Calculated properties

| formula | case | theory | remark | result |
|---|---|---|---|---|
| Ru(0001)-p(2×2)-O (θ = 1/4, hcp sites) | Cl atom (in ClMoO2; bonded to Mo, and to Ru of the surface) of the adsorbed product of the step MoO2Cl2 → MoO2Cl* + Cl*, adsorbed at a surface density of 0.99 × 10¹⁴ per cm² | r2SCAN ΔSCF on r2SCAN+rVV10 geometries | not checked against measurements; the product may have lower forms | Cl 2p3/2 binding energy shift relative to Cl bonded to Mo in gas-phase MoO2Cl2 (work function of the adsorbate-free surface added) -2.52 eV; Cl 2p3/2 XPS shift due to initial-state effects, relative to Mo-bound Cl in MoO2Cl2 vapor, after adding the work function of the surface without adsorbate 0.16 eV; final-state relaxation contribution to the Cl 2p3/2 chemical shift from chlorine bonded to molybdenum in the free MoO2Cl2 molecule, vacuum-referenced by adding the adsorbate-free surface's work function -2.68 eV |
| amorphous SiO2 with 4.1 OH per nm² | Cl atom (bonded to In; one of 2 alike) of intact adsorbed InCl3, coverage 0.69 per nm² | PBEsol ΔSCF on r2SCAN+rVV10 geometries | not checked against measurements; one small patch, and a learned potential made the glass; the surface is metastable, as it has a lower form | Cl 2p3/2 CLS vs. In-bonded Cl in gas-phase InCl3 -1.30 eV |
| pristine monoclinic HfO2(-111) | Cl atom (bonded to Si, and to Hf of the surface; one of 2 alike) of intact adsorbed SiCl4, adsorbed at a surface density of 0.76 × 10¹⁴ per cm² | PBEsol ΔSCF on r2SCAN+rVV10 geometries | not checked against measurements; at best metastable, as a reacted form is lower | Cl 2p3/2 CLS vs. Si-bonded Cl in gas-phase SiCl4 -2.27 eV |
| H/Si(100)-(2×1) (1 ML, one H per dimer atom) | Cl atom (bonded to Si of the surface) of reacted GeCl4 (split into Cl3Ge (on Si) and Cl (on Si)), adsorbed at a surface density of 0.85 × 10¹⁴ per cm² | PBEsol ΔSCF on r2SCAN+rVV10 geometries | not checked against measurements; other products may be lower | Cl 2p3/2 CLS vs. Ge-bonded Cl in gas-phase GeCl4 -2.69 eV |
| amorphous Al2O3 bearing 7.2 OH groups per square nanometer | Cl atom (bonded to Ti; one of 4 alike) of intact adsorbed TiCl4, adsorbed at a surface density of 0.90 × 10¹⁴ per cm² | r2SCAN ΔSCF on r2SCAN+rVV10 geometries | not checked against measurements; one small patch, and a learned potential made the glass; the surface is metastable, as it has a lower form | Cl 2p3/2 CLS vs. Ti-bonded Cl in gas-phase TiCl4 -2.41 eV; initial-state contribution to the Cl 2p3/2 core-level shift relative to Cl bonded to Ti in gas-phase TiCl4 -1.46 eV; Cl 2p3/2 final-state shift (screening part only) vs. Ti-bonded Cl in TiCl4(g) -0.95 eV |
| bare Rh(111) | Cl atom (in Cl3Ti; bonded to Ti) of the adsorbed product of the step TiCl4 → TiCl3* + Cl*, coverage 1.01 per nm² | RPBE ΔSCF on r2SCAN+rVV10 geometries | not checked against measurements; the product may have lower forms | Cl 2p3/2 binding energy shift relative to Cl bonded to Ti in gas-phase TiCl4 (work function of the adsorbate-free surface added) -2.93 eV |